First-principles data

bcc Mo Σ11 (113)[1-10] symmetric tilt grain boundary containing N, solute concentration at the boundary of 1 atom/0.99 nm²; r2SCAN (remark: only its sign was checked against measurements); Rice-Wang change in the work of separation per solute atom (negative if embrittling) (solute left where the cleavage finds it): 0.33 eV; change in the work of separation per area (solute left where the cleavage finds it): 0.05 J/m²